Simulation summary

| Compound | Space group | Functional | V/N [Å^3/atom] |
|---|---|---|---|
| Zr4AlN2 | Cmcm | DFT (r2SCAN) | 15.8 |
| Sc2H2S | No. 194 | DFT (r2SCAN) | 12.6 |
| PtBr2 | Pnnm | DFT (r2SCAN) | 31.8 |
| AgAu4I5 | No. 20 | HSEsol | 34.0 |